band alignment in G0W0 (on r2SCAN's bands) gives tetragonal Sc3InS6(001) surface (I41/amd, No. 141) an ionisation energy by G0W0 of 7.01 eV and an electron affinity by G0W0 at the most stable face of 4.70 eV.
band alignment in G0W0 (on r2SCAN's bands) gives monoclinic ordered ZnGe0.5Si0.5N2(001) surface (P21, No. 4) (against: GaN) an ionisation energy by G0W0 of 7.65 eV, an electron affinity by G0W0 of 3.16 eV, a barrier for electrons from GaN by G0W0 of 0.31 eV, a barrier for holes from GaN by G0W0 of 0.63 eV and a limiting barrier from GaN by G0W0 of 0.31 eV.
band alignment in G0W0 (on r2SCAN's bands) predicts that the (001) surface of K2HgO2 (I4/mmm) has an ionisation energy by G0W0 of 4.57 eV and an electron affinity by G0W0 of 0.31 eV.
band alignment in G0W0 (on r2SCAN's bands) gives monoclinic Ag2CdSiSe2S2(100) surface (C2, No. 5) an ionisation energy by G0W0 of 6.01 eV and an electron affinity by G0W0 at the most stable face of 4.11 eV.
band alignment in G0W0 (on r2SCAN's bands) predicts that cubic Nd3Au3Bi4(110) surface (I-43d, No. 220) (remark: about 0.3 eV less on a face of like energy; 4f levels left out) has an ionisation energy by G0W0 of 4.97 eV, an electron affinity by G0W0 of 4.26 eV, a barrier for holes from GaAs by G0W0 at the most stable face of -0.77 eV and a limiting barrier from GaAs by G0W0 of -0.77 eV.
band alignment in G0W0 (on r2SCAN's bands) predicts that the (001) surface of AgGa3P2Te2 (P-4m2) has an ionisation energy by G0W0 of 4.72 eV and an electron affinity by G0W0 at the most stable face of 3.56 eV.
band alignment in G0W0 (on r2SCAN's bands) gives the (010) surface of La2GaN3 (C2/c) (remark: about 1.5 eV more on a face of like energy) an ionisation energy by G0W0 of 3.04 eV, an electron affinity by G0W0 of 0.37 eV, a margin for making oxygen at pH 7 by G0W0 of -2.21 eV and a limiting margin for splitting neutral water by G0W0 at the most stable face of -2.21 eV.
band alignment in G0W0 (on r2SCAN's bands) gives rhombohedral KDyS2(10-14) surface (R-3m, No. 166) (remark: 4f levels left out) an ionisation energy by G0W0 of 6.16 eV and an electron affinity by G0W0 at the most stable face of 2.12 eV.
band alignment in G0W0 (on r2SCAN's bands) gives spinel MgSc2S4(100) surface an ionisation energy by G0W0 of 6.94 eV and an electron affinity by G0W0 at the most stable face of 3.58 eV.
band alignment in G0W0 (on r2SCAN's bands) predicts that orthorhombic Na2ZnBr4(100) surface (Pnma, No. 62) has an ionisation energy by G0W0 of 9.49 eV and an electron affinity by G0W0 at the most stable face of 2.83 eV.
band alignment in G0W0 (on r2SCAN's bands) gives double perovskite LiBa2ReO6(100) surface an ionisation energy by G0W0 of 5.35 eV and an electron affinity by G0W0 of 1.68 eV.
band alignment in G0W0 (on r2SCAN's bands) gives the (10-10) surface of Li3ScO3 (R-3) (remark: about 1.6 eV more on a face of like energy) an ionisation energy by G0W0 of 6.02 eV and an electron affinity by G0W0 of -1.74 eV.
G0W0@r2SCAN, with the vacuum from r2SCAN predicts that tetragonal Sr3Ga2O6(001) surface (I4/mmm, No. 139) has an ionisation energy by G0W0 of 5.62 eV and an electron affinity by G0W0 of 2.21 eV.
band alignment in G0W0 (on r2SCAN's bands) predicts that orthorhombic ordered Sn0.5Ge0.5O2(110) surface (Cmmm, No. 65) (remark: from the mean of two faces 0.4 eV apart; about 0.7 eV less on a face of like energy) has an ionisation energy by G0W0 of 9.64 eV and an electron affinity by G0W0 of 6.09 eV.
band alignment in G0W0 (on r2SCAN's bands) gives orthorhombic Ga2MoO6(010) surface (Pbcn, No. 60) an ionisation energy by G0W0 of 7.39 eV and an electron affinity by G0W0 at the most stable face of 4.12 eV.
band alignment in G0W0 (on r2SCAN's bands) gives the (110) surface of Mg2ZnSeS2 (Cmc21) (atoms: as cut) an ionisation energy by G0W0 of 6.95 eV and an electron affinity by G0W0 of 2.32 eV.
band alignment in G0W0 (on r2SCAN's bands) predicts that the (11-20) surface of Ge8Te7Se (R3m) has an ionisation energy by G0W0 of 5.02 eV and an electron affinity by G0W0 of 4.41 eV.
G0W0@r2SCAN, with the vacuum from r2SCAN gives the (112) surface of Zr3GeO8 (I-42m) (remark: from the mean of two faces 0.8 eV apart) an ionisation energy by G0W0 of 8.95 eV and an electron affinity by G0W0 of 2.80 eV.
band alignment in G0W0 (on r2SCAN's bands) gives trigonal Nb3TeI3Cl4(0001) surface (P3m1, No. 156) (remark: from the mean of two unlike faces) an ionisation energy by G0W0 of 6.11 eV and an electron affinity by G0W0 at the most stable face of 4.60 eV.
band alignment in G0W0 (on r2SCAN's bands) gives orthorhombic CsAlBr4(001) surface (Pnma, No. 62) (atoms: as cut) an ionisation energy by G0W0 of 9.09 eV and an electron affinity by G0W0 of 1.73 eV.
band alignment in G0W0 (on r2SCAN's bands) gives orthorhombic Na2AgSb(100) surface (Cmcm, No. 63) (remark: about 0.6 eV more on a face of like energy) an ionisation energy by G0W0 of 3.41 eV, an electron affinity by G0W0 of 2.18 eV, a barrier for holes from InP by G0W0 at the most stable face of -2.57 eV and a limiting barrier from InP by G0W0 of -2.57 eV.
band alignment in G0W0 (on r2SCAN's bands) predicts that tetragonal Zn4BeS5(1110) surface (I-4m2, No. 119) has an ionisation energy by G0W0 of 7.32 eV, a margin for making hydrogen at pH 7 by G0W0 of 0.84 eV, a margin for making oxygen at pH 7 by G0W0 of 2.07 eV and a limiting margin for splitting neutral water by G0W0 at the most stable face of 0.84 eV.
band alignment in G0W0 (on r2SCAN's bands) gives cubic ordered Cd0.25Zn0.75Se(110) surface (P-43m, No. 215) an ionisation energy by G0W0 of 6.85 eV and an electron affinity by G0W0 at the most stable face of 4.43 eV.
band alignment in G0W0 (on r2SCAN's bands) predicts that the (11-20) surface of NH4Be2(BO3)F2 (R3) (remark: from the mean of two faces 0.5 eV apart; a learned potential puts a cut that couldn't be used 0.46 J/m² lower) has an ionisation energy by G0W0 of 10.99 eV and an electron affinity by G0W0 at the most stable face of 0.95 eV.
band alignment in G0W0 (on r2SCAN's bands) gives triclinic SrY2Si3O10(010) surface (P-1, No. 2) (atoms: as cut) an ionisation energy by G0W0 of 8.09 eV and an electron affinity by G0W0 of 0.04 eV.
band alignment in G0W0 (on r2SCAN's bands) gives a (0001)-oriented surface of icosahedral boron arsenide (B6As) (atoms: as cut) (remark: a learned potential puts a cut that couldn't be used 0.38 J/m² lower) an ionisation energy by G0W0 of 7.54 eV and an electron affinity by G0W0 of 3.97 eV.
band alignment in G0W0 (on r2SCAN's bands) gives tetragonal ordered Ba0.75Ca0.25ZrO3(100) surface (I4mm, No. 107) (remark: from the mean of two faces 1.5 eV apart) an ionisation energy by G0W0 of 5.91 eV and an electron affinity by G0W0 at the most stable face of 0.66 eV.
band alignment in G0W0 (on r2SCAN's bands) gives orthorhombic La3GaO6(100) surface (Cmc21, No. 36) an ionisation energy by G0W0 of 3.84 eV and an electron affinity by G0W0 of -2.31 eV.
band alignment in G0W0 (on r2SCAN's bands) predicts that the (100) surface of Cd2OS (Pna21) has an ionisation energy by G0W0 of 7.23 eV and an electron affinity by G0W0 at the most stable face of 5.52 eV.
band alignment in G0W0 (on r2SCAN's bands) gives the (100) surface of LiBa4Sb3O12 (Im-3m) an ionisation energy by G0W0 of 5.58 eV, an electron affinity by G0W0 of 1.53 eV, a margin for making hydrogen at pH 7 by G0W0 of 2.50 eV, a margin for making oxygen at pH 7 by G0W0 of 0.32 eV and a limiting margin for splitting neutral water by G0W0 at the most stable face of 0.32 eV.
band alignment in G0W0 (on r2SCAN's bands) gives rhombohedral CdGa4P4S(11-20) surface (R3m, No. 160) an ionisation energy by G0W0 of 6.16 eV and an electron affinity by G0W0 of 3.67 eV.
band alignment in G0W0 (on r2SCAN's bands) predicts that trigonal Ge2As2Te5(0001) surface (P-3m1, No. 164) has an ionisation energy by G0W0 of 5.04 eV and an electron affinity by G0W0 at the most stable face of 4.62 eV.